Within r2SCAN + harmonic transition-state theory, an O vacancy near the interface of amorphous HfO2 on amorphous In3GaZn2O8 (1.2 Å into the amorphous In3GaZn2O8 from interface 1, total charge +1, reaction: H in the O vacancy → the vacancy + H on a nearby anion) (remark: one path at one site in one model; only H's modes are counted; no tunnelling; not checked against measurements) is found to have a kinetic isotope effect on the forward rate, hydrogen over deuterium (at 125 °C) of 1.7 and a kinetic isotope effect on the forward rate, hydrogen over deuterium (at 400 °C) of 1.5.